Calculated properties

[HSE06] alpha-alumina, nitrogen substituting for oxygen complexed with nitrogen substituting for oxygen, charge +2, spin 1, about C1 symmetry, nucleus: Al with 5 O at 1.85 to 1.97 Å and 1 N at 2.01 Å, 2.79 Å from the atom with the most spin (remark: the isotropic part lacks core polarization): principal ²⁷Al hyperfine value (smallest in size) = 23.4 MHz, principal ²⁷Al hyperfine value (middle in size) = 23.7 MHz, principal ²⁷Al hyperfine value (largest in size) = 36.1 MHz